Simulation summary

r²SCAN run on nitrogen in copper at 600 K finished: free energy of grain boundary segregation = -0.605 eV, strongest segregation energy = -0.872 eV, lattice volume expansion per solute atom = 9.88 Å3
r²SCAN run on technetium in copper at 600 K finished: free energy of grain boundary segregation = -0.296 eV, strongest segregation energy = -0.410 eV, lattice volume expansion per solute atom = 4.33 Å3
r²SCAN run on cobalt in aluminum at 450 K finished: free energy of grain boundary segregation = -0.702 eV, strongest segregation energy = -1.09 eV, lattice volume expansion per solute atom = -11.0 Å3
r²SCAN run on Se in Al at 500 K finished: free energy of grain boundary segregation = -0.844 eV, strongest segregation energy = -1.22 eV, lattice volume expansion per solute atom = 5.96 Å3